According to r2SCAN on r2SCAN+rVV10 geometries, reacted Ta(NMe2)5 (turned into C10H31N5Ta (with H from the slab, on O)) on a-SiO2 (4.1 OH/nm²) (surface coverage 0.69 nm⁻²) (remark: one small patch, and a learned potential made the glass; the surface is metastable, as it has a lower form; other products may be lower) has a shift of the vacuum level by the adsorbate (relative to the adsorbate-free surface) of -0.49 eV.
According to r2SCAN on r2SCAN+rVV10 geometries, the adsorbed product of the step O-Hf(C5H5)(NMe2)2* + H2O → O-Hf(C5H5)(NMe2)(OH)* + HNMe2 (earlier: HfCp(NMe2)3 binds at O-H and loses NMe2 as HNMe2) on hydroxyl-covered monoclinic HfO2(-111) with OH densities of 2.3 nm⁻² (terminal) and 2.3 nm⁻² (bridging) (surface coverage 0.76 nm⁻²) (remark: the product may have lower forms) has a shift of the vacuum level by the adsorbate (relative to the adsorbate-free surface) of -0.56 eV.
At the r2SCAN on r2SCAN+rVV10 geometries level, the adsorbed product of the step O-H* + ZrCp(NMe2)3 → O-Zr(C5H5)(NMe2)2* + HNMe2 on hydroxylated α-Al2O3(0001), with 15.3 bridging OH per nm² (coverage 0.73 per nm²) (remark: the product may have lower forms) shows a shift of the vacuum level by the adsorbate (relative to the adsorbate-free surface) of 0.62 eV.